Calculated properties

Si(NH2)2(OH)-N(SiH3)2 + HF reaction in water (Si–N bond breaking, silicon nitride cluster model), associative pathway, 3 additional explicit waters, etchant concentration 1 mol/L / r²SCAN-D4/SMD//B3LYP-D4 (remark: this method missed its lab check) / Gibbs energy of the third intermediate relative to the separated reactants (adduct, 25 °C) -67.6 kJ/mol / Gibbs energy of the fourth intermediate relative to the separated reactants (adduct, 25 °C) -4.6 kJ/mol / Gibbs energy of the fifth transition state relative to the separated reactants (H transfer, 25 °C) -3.0 kJ/mol / Gibbs energy of the fifth intermediate relative to the separated reactants (adduct, 25 °C) -5.1 kJ/mol / Gibbs energy of the sixth transition state relative to the separated reactants (Si-N breaks, 25 °C) -1.8 kJ/mol / Gibbs energy of the product complex relative to the separated reactants (25 °C) -73.5 kJ/mol
the aqueous cleavage of the Ta-O bond of TaO(OH)2-OTaO(OH)2 (a cluster model of Ta2O5) by HF2⁻ with NH4⁺, 3 further explicit waters, etchant at 1 mol/L, its parts already together, a path on which the metal first binds the new group / PBE0-D3(BJ)/SMD//B3LYP-D4 (remark: this method missed its lab check; includes the metal's uptake of water; the metal may hold too few waters; forms with a further bridge, which can be much lower, were left out) / Gibbs energy of the third intermediate relative to the separated reactants (with the bond whole and a new group other than water on the metal, 25 °C) -99.5 kJ/mol / Gibbs energy of the product complex relative to the separated reactants (25 °C) -68.7 kJ/mol
the aqueous cleavage of the Si-N bond of SiF2-NH in the ring SiF2NH(SiH2NH)2 (a cluster model of silicon nitride) by water, 3 further explicit waters, in pure water, associative path / ωB97M-V/SMD//B3LYP-D4 (remark: this method missed its lab check) / Gibbs energy of the third intermediate relative to the separated reactants (adduct, 25 °C) 3.8 kJ/mol / Gibbs energy of the fourth transition state relative to the separated reactants (Si-N breaks, 25 °C) 7.7 kJ/mol / Gibbs energy of the product complex relative to the separated reactants (25 °C) -41.7 kJ/mol
the aqueous cleavage of the Si-N bond of Si(NH2)2F-NHSiH3 (a cluster model of silicon nitride) by water (helped by ethylenediamine), 3 further explicit waters, etchant at 1 mol/L, associative path / PBE0-D3(BJ)/SMD//B3LYP-D4 (remark: this method missed its lab check) / Gibbs energy of the third intermediate relative to the separated reactants (adduct, 25 °C) 12.5 kJ/mol / Gibbs energy of the product complex relative to the separated reactants (25 °C) -37.1 kJ/mol
H2SO4-aided reaction of SiF3-N(SiH3)2 (SiN cluster model) with liquid water to break the Si-N bond, associative mechanism, 3 additional explicit waters, preformed etchant complex at 1 mol/L / ωB97M-V/SMD//B3LYP-D4 (remark: this method missed its lab check) / Gibbs energy of the third intermediate relative to the separated reactants (adduct, 25 °C) -4.4 kJ/mol / Gibbs energy of the fourth transition state relative to the separated reactants (Si-O breaks and 2 H transfers, 25 °C) 39.1 kJ/mol / Gibbs energy of the fourth intermediate relative to the separated reactants (adduct, 25 °C) 12.5 kJ/mol / Gibbs energy of the fifth transition state relative to the separated reactants (Si-N breaks, 25 °C) 22.6 kJ/mol / Gibbs energy of the product complex relative to the separated reactants (25 °C) -15.2 kJ/mol
splitting of SiF3-OSi(OH)3 (model cluster for SiO2) at its Si–O bond by the OH⁻ anion together with the N(CH3)4⁺ cation in aqueous medium, associative mechanism, 3 additional explicit waters, preformed etchant complex at 1 mol/L / r²SCAN-D4/SMD//B3LYP-D4 (remark: this method missed its lab check) / Gibbs energy of the third intermediate relative to the separated reactants (adduct, 25 °C) -40.7 kJ/mol / Gibbs energy of the product complex relative to the separated reactants (25 °C) -87.9 kJ/mol
aqueous-phase F⁻ attack that cleaves the Si–N bond of the SiN_x model cluster Si(NH2)F2-NHSiH3, associative pathway, 3 additional explicit waters, etchant concentration 1 mol/L / PBE0-D3(BJ)/SMD//B3LYP-D4 (remark: this method missed its lab check) / Gibbs energy of the third intermediate relative to the separated reactants (adduct, 25 °C) -13.9 kJ/mol / Gibbs energy of the fourth transition state relative to the separated reactants (Si-F forms, 25 °C) 26.5 kJ/mol / Gibbs energy of the fourth intermediate relative to the separated reactants (adduct, 25 °C) -9.5 kJ/mol / Gibbs energy of the fifth intermediate relative to the separated reactants (adduct, 25 °C) 10.9 kJ/mol / Gibbs energy of the sixth transition state relative to the separated reactants (H transfer, 25 °C) 17.2 kJ/mol / Gibbs energy of the sixth intermediate relative to the separated reactants (adduct, 25 °C) 19.6 kJ/mol
Si(NH2)2F-NHSiH3 + H3PO4 reaction in water (Si–N bond breaking, silicon nitride cluster model), associative pathway, 4 additional explicit waters, etchant concentration 1 mol/L / ωB97M-V/SMD//B3LYP-D4 (remark: this method missed its lab check) / Gibbs energy of the third intermediate relative to the separated reactants (adduct, 25 °C) -57.6 kJ/mol / Gibbs energy of the fourth intermediate relative to the separated reactants (adduct, 25 °C) -60.9 kJ/mol / Gibbs energy of the fifth transition state relative to the separated reactants (2 H transfers, 25 °C) -46.2 kJ/mol / Gibbs energy of the fifth intermediate relative to the separated reactants (adduct, 25 °C) -90.6 kJ/mol / Gibbs energy of the sixth transition state relative to the separated reactants (Si-N breaks, 25 °C) -56.0 kJ/mol / Gibbs energy of the product complex relative to the separated reactants (25 °C) -93.8 kJ/mol
Ge–N bond breaking by OH⁻(aq) in the Ge(OH)3-NHGe(OH)3 cluster model of an oxidized Ge nitride surface, associative pathway, 3 additional explicit waters, etchant concentration 1 mol/L / ωB97M-V/C-PCM//B3LYP-D4 (remark: this method missed its lab check) / Gibbs energy of the third intermediate relative to the separated reactants (adduct, 25 °C) -12.4 kJ/mol / Gibbs energy of the product complex relative to the separated reactants (25 °C) -39.8 kJ/mol
aqueous reaction of H3PO4 with NbO(OH)2-NHNbO(OH)2 (a model cluster for the oxidised surface of niobium nitride) that breaks the Nb–N bond, explicit solvation by 3 further H2O, 1 mol dm⁻³ etchant, mechanism in which the metal first coordinates the new ligand / LC-ωPBE-D3(BJ)/SMD//B3LYP-D4 (remark: this method missed its lab check; includes the metal's uptake of water; the metal may hold too few waters; forms with a further bridge, which can be much lower, were left out) / Gibbs energy of the third intermediate relative to the separated reactants (with the bond whole and a new group other than water on the metal, 25 °C) -94.2 kJ/mol / Gibbs energy of the fourth transition state relative to the separated reactants (Nb-N breaks, 25 °C) -77.8 kJ/mol / Gibbs energy of the product complex relative to the separated reactants (25 °C) -145.6 kJ/mol
aqueous cleavage of the Si-O bond of SiF3-OAs(OH)2 (a cluster model of arsenic-doped oxide) by HF with H3O⁺, associative mechanism, 3 additional explicit waters, preformed etchant complex at 1 mol/L / ωB97M-V/SMD//B3LYP-D4 (remark: this method missed its lab check) / Gibbs energy of the third intermediate relative to the separated reactants (adduct, 25 °C) -0.5 kJ/mol / Gibbs energy of the fourth transition state relative to the separated reactants (Si-O breaks, 25 °C) 20.2 kJ/mol / Gibbs energy of the product complex relative to the separated reactants (25 °C) -1.7 kJ/mol
aqueous cleavage of the Si-O bond of SiF3-OB(OH)3⁻ (a cluster model of borosilicate glass) by water (helped by H3PO4), associative pathway, 3 additional explicit waters, etchant concentration 1 mol/L / PBE0-D3(BJ)/SMD//B3LYP-D4 (remark: this method missed its lab check) / Gibbs energy of the third intermediate relative to the separated reactants (adduct, 25 °C) -3.2 kJ/mol / Gibbs energy of the fourth transition state relative to the separated reactants (Si-O forms, 25 °C) 25.7 kJ/mol / Gibbs energy of the fourth intermediate relative to the separated reactants (adduct, 25 °C) 2.7 kJ/mol / Gibbs energy of the fifth transition state relative to the separated reactants (Si-O breaks, 25 °C) 20.5 kJ/mol / Gibbs energy of the product complex relative to the separated reactants (25 °C) -10.4 kJ/mol
F⁻-mediated splitting of Ge(OH)2F-OGe(OH)3 (GeO2 model cluster) at its Ge–O bond under aqueous conditions, associative pathway, 3 additional explicit waters, etchant concentration 1 mol/L / r²SCAN-D4/SMD//B3LYP-D4 (remark: this method missed its lab check) / Gibbs energy of the third intermediate relative to the separated reactants (adduct, 25 °C) -10.2 kJ/mol / Gibbs energy of the fourth transition state relative to the separated reactants (Ge-O breaks, 25 °C) -8.3 kJ/mol / Gibbs energy of the product complex relative to the separated reactants (25 °C) -36.6 kJ/mol
breaking of the Si–N bond by two molecules of aqueous HF in a Si(NH2)3-N(SiH3)2 cluster representing silicon nitride, associative mechanism, 3 additional explicit waters, preformed etchant complex at 1 mol/L / ωB97M-V/C-PCM//B3LYP-D4 (remark: this method missed its lab check) / Gibbs energy of the third intermediate relative to the separated reactants (adduct, 25 °C) -90.6 kJ/mol / Gibbs energy of the fourth transition state relative to the separated reactants (2 H transfers, 25 °C) -10.6 kJ/mol / Gibbs energy of the fourth intermediate relative to the separated reactants (adduct, 25 °C) -27.7 kJ/mol / Gibbs energy of the fifth transition state relative to the separated reactants (Si-N breaks, 25 °C) -22.5 kJ/mol / Gibbs energy of the product complex relative to the separated reactants (25 °C) -98.8 kJ/mol
the aqueous cleavage of the Ti-O bond of Ti(OH)3-OTi(OH)3 (a cluster model of TiO2) by H3PO4, 3 further explicit waters, etchant at 1 mol/L, a path on which the metal first binds the new group / PBE0-D3(BJ)/SMD//B3LYP-D4 (remark: this method missed its lab check; includes the metal's uptake of water; the metal may hold too few waters; forms with a further bridge, which can be much lower, were left out) / Gibbs energy of the third intermediate relative to the separated reactants (with the bond whole and a new group other than water on the metal, 25 °C) -7.5 kJ/mol / Gibbs energy of the product complex relative to the separated reactants (25 °C) 0.2 kJ/mol
the aqueous cleavage of the Si-O bond of SiF3-OB(OH)3⁻ (a cluster model of borosilicate glass) by acid hydrolysis with H3O⁺, 3 further explicit waters, etchant at 1 mol/L, associative path / r²SCAN-D4/SMD//B3LYP-D4 (remark: this method missed its lab check) / Gibbs energy of the third intermediate relative to the separated reactants (adduct, 25 °C) -3.5 kJ/mol / Gibbs energy of the fourth transition state relative to the separated reactants (Si-O breaks, 25 °C) 7.3 kJ/mol / Gibbs energy of the product complex relative to the separated reactants (25 °C) -4.5 kJ/mol